Computed values

rhombohedral LaRhPd2Al4 in R-3m, neutral lanthanum vacancy, 32-site supercell, all Δμ = 0 relative to the elemental phases
functional: DFT-HSE06
remark: doubtful: it includes the strain energy of another functional's geometry
ΔEf: 3.74 eV

hexagonal Ba3ZrRu2O9 in P63/mmc, neutral barium vacancy (site 2 of 2), 30-site supercell, all Δμ = 0 relative to the elemental phases
functional: DFT-r2SCAN
ΔEf: 7.20 eV

tetragonal CrCo2Zn2 in I4/mmm, neutral interstitial hydrogen atom, 25-site supercell, all Δμ = 0 relative to the elemental phases
functional: SevenNet-0 (machine-learned potential)
ΔEf: -0.20 eV

orthorhombic CsMg2Cd2As3 in Pmmm, neutral arsenic self-interstitial, 32-site supercell, all Δμ = 0 relative to the elemental phases
functional: DFT-PBEsol
ΔEf: 2.02 eV

monoclinic Ti5Ni5Ge6 in Pm, neutral antisite germanium on the nickel sublattice (site 2 of 4), 32-site supercell, all Δμ = 0 relative to the elemental phases
functional: DFT-r2SCAN
ΔEf: 0.35 eV

tetragonal RbK4CuO2Se in P4/mmm, neutral copper vacancy, 36-site supercell, all Δμ = 0 relative to the elemental phases
functional: MACE-MPA-0 (machine-learned potential)
ΔEf: 1.92 eV

monoclinic WMo3STe7 in Cm, neutral tellurium vacancy (site 3 of 7), 24-site supercell, all Δμ = 0 relative to the elemental phases
functional: r²SCAN+rVV10
ΔEf: 3.23 eV

hexagonal Y3Ir2In4 in P-6, neutral yttrium vacancy, 27-site supercell, all Δμ = 0 relative to the elemental phases
functional: GAM
remark: doubtful: it includes the strain energy of another functional's geometry
ΔEf: 3.36 eV

cubic MgZrAuAg in F-43m, neutral antisite zirconium on the magnesium sublattice, 32-site supercell, all Δμ = 0 relative to the elemental phases
functional: DFT-PBEsol
ΔEf: 1.07 eV

triclinic HfTa2Nb5N8 in P1, neutral antisite niobium on the tantalum sublattice (site 1 of 2), 32-site supercell, all Δμ = 0 relative to the elemental phases
functional: DFT-r2SCAN
ΔEf: -0.22 eV

HfZrSe2Te2 in P-3m1, neutral Hf-on-Zr antisite, 48-atom cell, from the pure elements
functional: DFT (LDA)
remark: doubtful: it includes the strain energy of another functional's geometry
ΔEf: 0.17 eV

monoclinic PtSTe in C2/m, neutral interstitial oxygen atom, 36-site supercell, all Δμ = 0 relative to the elemental phases
functional: MACE-MPA-0 (machine-learned potential)
remark: doubtful: it includes the strain energy of another functional's geometry
ΔEf: -0.55 eV

trigonal TaNbCo8Al2 in P3m1, neutral antisite cobalt on the aluminum sublattice (next to 3 Al, 12 Co and 1 Nb), 36-site supercell, all Δμ = 0 relative to the elemental phases
functional: MACE-MPA-0 (machine-learned potential)
ΔEf: 0.90 eV

tetragonal Sc2Rh5P2 in P4/mmm, neutral scandium self-interstitial, 36-site supercell, all Δμ = 0 relative to the elemental phases
functional: optB88-vdW
remark: doubtful: it includes the strain energy of another functional's geometry
ΔEf: 3.61 eV

tetragonal V4W5 in I4/mmm, neutral antisite vanadium on the tungsten sublattice (14-fold site), in the tungsten-rich limit, using a cell of 27 atoms
functional: DFT (LDA)
remark: doubtful: it includes the strain energy of another functional's geometry
ΔEf: 0.49 eV

orthorhombic Co2NiCu5 in Pmm2, neutral antisite copper on the nickel sublattice, 32-site supercell, all Δμ = 0 relative to the elemental phases
functional: DFT-PBEsol
ΔEf: -0.06 eV

hexagonal SrRh4Ga6 in P-6m2, neutral gallium vacancy (5-fold site), 33-site supercell, all Δμ = 0 relative to the elemental phases
functional: DFT-PBEsol
ΔEf: 2.50 eV

Sn2Si4CGe5 in R3, neutral Si vacancy (next to 4 Ge), 24-atom cell, from the pure elements
functional: BEEF-vdW
remark: doubtful: it includes the strain energy of another functional's geometry
ΔEf: 0.41 eV

tetragonal ScAl5N6 in P-4m2, neutral nitrogen vacancy (site 2 of 3), 48-site supercell, all Δμ = 0 relative to the elemental phases
functional: vdW-DF-C09
remark: doubtful: it includes the strain energy of another functional's geometry
ΔEf: 5.95 eV

orthorhombic La2RhPtZn4 in Amm2, neutral lanthanum vacancy (17-fold site), 32-site supercell, all Δμ = 0 relative to the elemental phases
functional: r²SCAN+SOC
remark: doubtful: it includes the strain energy of another functional's geometry
ΔEf: 3.60 eV

Ti3W3Al2C4 in P3m1, neutral C vacancy (site 4 of 4), 48-atom cell, from the pure elements
functional: r²SCAN+SOC
remark: doubtful: it includes the strain energy of another functional's geometry
ΔEf: 2.38 eV

rhombohedral Li2MgZnN2 in R3m, neutral zinc vacancy, 24-site supercell, all Δμ = 0 relative to the elemental phases
functional: vdW-DF-cx
remark: doubtful: it includes the strain energy of another functional's geometry
ΔEf: 2.85 eV

Co2PdNi in P-6m2, neutral C interstitial, 36-atom cell, from the pure elements
functional: SevenNet-l3i5 (machine-learned potential)
ΔEf: -0.07 eV

La6Bi2AsTe3 in P-1, neutral Te vacancy (site 1 of 2), 36-atom cell, from the pure elements
functional: PET-MAD-S 1.6 (machine-learned potential)
ΔEf: 4.76 eV

triclinic Zr8ZnN4 in P-1, neutral nitrogen vacancy, 26-site supercell, all Δμ = 0 relative to the elemental phases
functional: DFT-r2SCAN
ΔEf: 4.21 eV

rhombohedral Al3B2P3As2 in R3m, neutral aluminum vacancy (next to 4 P), 70-site supercell, all Δμ = 0 relative to the elemental phases
functional: DFT-r2SCAN
remark: doubtful
ΔEf: 3.93 eV

cubic Ca3YAu4 in Im-3m, neutral interstitial oxygen atom, 32-site supercell, all Δμ = 0 relative to the elemental phases
functional: MACE-MPA-0 (machine-learned potential)
ΔEf: -3.52 eV

monoclinic W2Mo3S5Se5 in Cm, neutral selenium vacancy (site 5 of 5), 30-site supercell, all Δμ = 0 relative to the elemental phases
functional: HSE06+D3(BJ)
remark: doubtful: it includes the strain energy of another functional's geometry
ΔEf: 3.50 eV

triclinic ordered Ta1.6Nb0.4C in P-1, neutral tantalum vacancy (site 2 of 4), 30-site supercell, all Δμ = 0 relative to the elemental phases
functional: rev-vdW-DF2
remark: doubtful: it includes the strain energy of another functional's geometry
ΔEf: 5.45 eV

monoclinic BaAl4O7 in C2/c, neutral oxygen vacancy (site 3 of 4), 48-site supercell, all Δμ = 0 relative to the elemental phases
functional: DFT-r2SCAN
ΔEf: 6.37 eV

cubic Nb3Rh in Fm-3m, neutral rhodium vacancy, in the niobium-rich limit, using a cell of 32 atoms
functional: PET-MAD-S 1.6 (machine-learned potential)
ΔEf: 2.63 eV

hexagonal HfZrMoN3 in P63mc, neutral nitrogen vacancy (next to 3 Hf and 3 Zr), 48-site supercell, all Δμ = 0 relative to the elemental phases
functional: DFT-HSE06
remark: doubtful: it includes the strain energy of another functional's geometry
ΔEf: 3.66 eV